[r²SCAN on HSE06 geometries] zinc-blende GaAs [F-43m], Be on Ga's site next to a vacancy of As, charge -1, spin 1/2, about Cs symmetry, nucleus: As with 4 Ga at 2.44 to 2.49 Å, 2.49 Å from the atom with the most spin, mean of 2 alike (remark: this charge is never the stable one; the isotropic part lacks core polarization; in a test radical the isotropic part was over 25% off the all-electron value): Fermi contact hyperfine constant of ⁷⁵As = 126 MHz, axial hyperfine interaction parameter b for ⁷⁵As (where A∥ = a + 2b) = 16.9 MHz